DFT results

KYTe2 (R-3m, rhombohedral) was studied in LAK, where its formation enthalpy equals -1.57 eV atom⁻¹.
Within PET-OMat-S (machine-learned potential), NaLi7Se4 (P-43m) is found to have a formation enthalpy of -1.22 eV atom⁻¹.
Within DFT-LDA, Ti2AlN MAX phase (remark: doubtful: it includes the strain energy of another functional's geometry) is found to have a formation enthalpy of -1.44 eV atom⁻¹.
TiRuAl2 (F-43m, cubic) was studied in SevenNet-0 (machine-learned potential), where its formation enthalpy equals -0.56 eV atom⁻¹.